First-principles data

* Ni6PtO8 (Fm-3m), (311) surface: r²SCAN+U (remark: may be polar) specific surface energy 1.85 J/m²
* orthorhombic Bi$_2$Sb (Pmma), (021) slab: r²SCAN+rVV10 specific surface energy 0.34 J/m²
* rhombohedral La$_{12}$Sc$_7$Ga$_{12}$SbO$_{48}$ (R$\bar{3}$), (10$\bar{1}$1) slab: DFT-r2SCAN (remark: may be polar) specific surface energy 1.47 J/m²
* cubic LaPd$_3$Se$_4$ (Pm$\bar{3}$n), (110) slab: DFT-r2SCAN specific surface energy 0.68 J/m²
* tetragonal NiCuAl$_4$ (P4/mmm), (102) slab, spin-unpolarized: DFT-r2SCAN specific surface energy 1.52 J/m²
* orthorhombic dimolybdenum boride (Fddd), (001) slab: DFT-r2SCAN specific surface energy 3.49 J/m²
* monoclinic NaAlSi$_6$O(CN$_2$)$_4$N$_6$ (P2$_1$), (100) slab: DFT-r2SCAN specific surface energy 1.27 J/m²
* SnWO4 (Pnna), (100) surface: DFT-r2SCAN specific surface energy 0.37 J/m²
* rhombohedral ScInO$_3$ (R$\bar{3}$), (01$\bar{1}$2) slab: DFT-r2SCAN specific surface energy 1.33 J/m²
* GaAl4Sb5 (Imm2), (110) surface: r²SCAN+rVV10 specific surface energy 0.87 J/m²
* MgCd2As2 (I41/acd), (112) surface: r²SCAN+rVV10 specific surface energy 0.55 J/m²
* tetragonal beryllium monoxide (P4$_2$/mnm), (100) slab: DFT-r2SCAN specific surface energy 1.03 J/m²
* Sc2B2C (R-3m), (10-14) surface: DFT-r2SCAN specific surface energy 1.80 J/m²
* DyGaO3 (R3m), (01-15) surface: DFT-r2SCAN specific surface energy 0.97 J/m²
* trigonal AuSi$_2$P$_3$ (P3m1), (10$\bar{1}$0) slab: DFT-r2SCAN specific surface energy 0.40 J/m²
* monoclinic palladium(II) diphosphate (C2/c), (100) slab: DFT-r2SCAN (remark: may be polar) specific surface energy 1.41 J/m²